DFT results

Within r2SCAN on HSE06 geometries, a lutetium-for-hafnium substitution (Lu$_\text{Hf}$) in ferroelectric orthorhombic hafnia (charge +1, spin 1, about C1 symmetry, nucleus: O with 2 Hf at 2.02 to 2.13 Å and 1 Lu at 2.39 Å, 2.96 Å from the atom with the most spin) (remark: a lower, rearranged state exists; the electron may be partly the host's own; in a test radical the isotropic part was over 25% off the all-electron value) is found to have an isotropic ¹⁷O hyperfine coupling a of -28.7 MHz and an axial ¹⁷O hyperfine coupling b (A∥ = a + 2b) of -30.2 MHz.